Computed values

Ta substituting for one Mo atom at a depth of 4.6 Å in Mo(100) / rev-vdW-DF2 (remark: this method missed its lab check on pure metals) / substitutional formation energy E_form (Ta supplied by solid tantalum, Mo removed to solid molybdenum): -0.32 eV